Calculated properties

[RPBE] Σ3 (111)[1-10] symmetric tilt CSL boundary in CsCl-type RuAl with Ru substituted by Ti, 1 solute atom per 0.62 nm² (remark: not checked against measurements): minimum segregation energy over all sites, relative to a substitutional site in bulk RuAl (negative if bound) = -0.66 eV